gaseous IrBr(CO)3⁻, doublet, anion of: bromotricarbonyliridium; ωB97X-D3(BJ); internuclear separation R(Ir–Br): 2.554 Å; shortest center-to-ligand Ir-C distance: 1.843 Å; center-to-ligand d_max(Ir–C): 1.916 Å; smallest angle between Ir–Br and Ir–C bonds at the same Ir atom: 90 deg; widest angle at iridium between Ir–Br and Ir–C bonds: 158 deg; smallest angle between two Ir–C bonds at the same Ir atom: 94 deg
gaseous IrBr(CO)⁺, doublet, cation of: bromo(carbonyl)iridium; ωB97X-D3(BJ); internuclear separation R(Ir–Br): 2.255 Å; internuclear separation R(Ir–C): 1.831 Å; angle between the Ir–Br and Ir–C bonds: 95 deg